| formula | case | method | Bader net atomic charge of the reacting C at the saddle point [e] | Bader net atomic charge of the reacting H at the saddle point [e] |
|---|---|---|---|---|
| bare Ru(0001) slab | reaction [CH2O3S]H* + RuO4 → [CH2O3S]ORuO2(OH)* at a full inhibitor layer of methanesulfonic acid (bound by MeSO3H → CH3SO3* + ½ H2; 5.7 per nm²), simulation cell cross-section 1.57 nm² | r²SCAN+rVV10 | -0.26 | 0.61 |
| bare W(110) slab | reaction Hf(NMe2)4 → C8H23HfN4* + H* (by C-H scission; Hf(NMe2)4 = tetrakis(dimethylamido)hafnium) at a full inhibitor layer of 1,2,4-triazole (bound by triazole → C2H3N3*; 2.7 per nm²), simulation cell cross-section 1.48 nm² | r²SCAN+rVV10 | 0.58 | -0.28 |